Simulation summary

hydroxylated monoclinic HfO$_2$ ($\bar{1}$11) facet with 2.3 terminal OH and 2.3 μ-OH groups per nm², I atom (in HfI3; bonded to Hf) of the adsorbed product of the step O-H* + HfI4 → O-HfI3* + HI, 0.76 nm⁻² coverage
functional: r²SCAN ΔSCF on r²SCAN+rVV10 geometries
remark: not checked against measurements; the product may have lower forms
I 3d5/2 XPS chemical shift referenced to the I atom bonded to Hf in the free HfI$_4$ molecule: -2.25 eV
I 3d5/2 XPS shift due to initial-state effects, relative to Hf-bound I in HfI$_4$ vapor: -1.45 eV
final-state contribution to the I 3d5/2 core-level shift relative to I bonded to Hf in gas-phase HfI$_4$: -0.80 eV

Si(100)-(2×1), with one OH and one H on each dimer, and every OH on the same side of the row, I atom (bonded to Hf; one of 4 alike) of intact adsorbed HfI4, coverage 0.85 per nm²
functional: HSE06 ΔSCF on r²SCAN+rVV10 geometries
remark: not checked against measurements
I 3d5/2 XPS chemical shift referenced to the I atom bonded to Hf in the free HfI$_4$ molecule: -2.21 eV

clean (0001)-oriented α-Al$_2$O$_3$ surface, I atom (bonded to Al of the surface) of reacted HI (split into I (on Al) and H (on O)), 0.73 nm⁻² coverage
functional: r²SCAN ΔSCF on r²SCAN+rVV10 geometries
remark: not checked against measurements; other products may be lower
I 3d5/2 XPS chemical shift referenced to the I atom bonded to H in the free HI molecule: -3.23 eV
I 3d5/2 XPS shift due to initial-state effects, relative to H-bound I in HI vapor: -1.74 eV
final-state contribution to the I 3d5/2 core-level shift relative to I bonded to H in gas-phase HI: -1.49 eV

bare Cu(111), I atom (in ISi; bonded to Si) of reacted SiI4 (split into ISi (on Cu) and 3 × I (on Cu)), coverage 1.14 per nm²
functional: r²SCAN ΔSCF on r²SCAN+rVV10 geometries
remark: not checked against measurements; other products may be lower; a charge-transfer final state, so the main line may lie higher
chemical shift of the iodine 3d5/2 binding energy relative to iodine bonded to silicon in SiI$_4$ vapour, corrected by adding the work function of the adsorbate-free surface: -2.08 eV
final-state relaxation contribution to the I 3d5/2 chemical shift from iodine bonded to silicon in the free SiI$_4$ molecule, vacuum-referenced by adding the adsorbate-free surface's work function: -2.23 eV

clean (110)-oriented RuAl surface, I atom (bonded to Hf, and to Al and 2 Ru of the surface; one of 2 alike) of intact adsorbed HfI4, 1.00 nm⁻² coverage
functional: r²SCAN ΔSCF on r²SCAN+rVV10 geometries
remark: not checked against measurements; partly dissociated, with a bond stretched by over 18%
chemical shift of the iodine 3d5/2 binding energy relative to iodine bonded to hafnium in HfI$_4$ vapour, corrected by adding the work function of the adsorbate-free surface: -1.68 eV
I 3d5/2 initial-state shift vs. Hf-bound I in HfI$_4$(g), adsorbate-free surface work function added: 0.79 eV
final-state relaxation contribution to the I 3d5/2 chemical shift from iodine bonded to hafnium in the free HfI$_4$ molecule, vacuum-referenced by adding the adsorbate-free surface's work function: -2.47 eV

dried a-SiO$_2$ slab with a free OH coverage of 1.4 nm⁻² and strained Si exposed at the surface, I atom (in HfI4; bonded to Hf; one of 3 alike) of reacted HfI4 (inserted into a surface Si-O bond), 0.69 nm⁻² coverage
functional: r²SCAN ΔSCF on r²SCAN+rVV10 geometries
remark: not checked against measurements; one small patch, and a learned potential made the glass; the surface is metastable, as it has a lower form; other products may be lower
I 3d5/2 XPS chemical shift referenced to the I atom bonded to Hf in the free HfI$_4$ molecule: -1.00 eV
I 3d5/2 XPS shift due to initial-state effects, relative to Hf-bound I in HfI$_4$ vapor: -0.43 eV
final-state contribution to the I 3d5/2 core-level shift relative to I bonded to Hf in gas-phase HfI$_4$: -0.57 eV

0.25 ML O(hcp)/Ru(0001)-(2×2), I atom (bonded to C, and to Ru of the surface) of intact adsorbed EtI, 0.99 nm⁻² coverage
functional: RPBE ΔSCF on r²SCAN+rVV10 geometries
remark: not checked against measurements
core-level I 3d5/2 binding-energy shift (relative to I bonded to C in gaseous EtI, after adding the adsorbate-free surface's work function): -1.04 eV